{"compound": "WSnS4", "space_group": "Pmmn", "system": "sheet, 2 layers", "method": "HSE06 hybrid DFT", "work function φ [eV]": 6.2}
{"compound": "Cu4Ni4Pd(110) surface", "space_group": "I4/mmm, tetragonal", "system": "10.7 Å slab", "method": "HISS", "remark": "doubtful", "work function φ [eV]": 4.3}